[DFT (PBEsol)] WIr8 [I4/mmm, No. 139]: calculated band gap = 0.00 eV
[HSE06 hybrid DFT] Hf3Si2 [P4/mbm, No. 127]: calculated band gap = 0.00 eV
[r2SCAN meta-GGA] TaPt [P4/mmm], (110) surface, 13.8 Å film: calculated band gap = 0.00 eV; vs experiment: bulk TaPt (phase not stated): band gap = 0 eV (a metal, no gap)
[rev-vdW-DF2] Zr3TiSe8 [P-3m1]: calculated band gap = 0.00 eV
[WC] La3NPBi [P21/m], (110) surface, 7.7 Å film: calculated band gap = 0.65 eV
[DFT (PBEsol)] Ca2AgIn [Fm-3m, No. 225]: calculated band gap = 0.00 eV
[HISS] Hf2TiGe2(101) slab [P4/mbm, No. 127], 9.8 Å film: calculated band gap = 0.00 eV
[HSE06 hybrid DFT] La2CoRhO6 [R-3], (11-20) surface, 8.4 Å film (remark: doubtful): calculated band gap = 1.51 eV
[HISS] Ti5Te4(110) slab [I4/m, No. 87], 14.3 Å film: calculated band gap = 0.00 eV
[HSE06 hybrid DFT] ScSeS(001) slab [C2/m, No. 12], 10.1 Å film: calculated band gap = 1.91 eV
[HSE06 hybrid DFT] MgCu2SiS3Se [Cm, No. 8]: calculated band gap = 2.72 eV
[HISS] Cu2HgGeS3Se [Cm, No. 8]: calculated band gap = 1.47 eV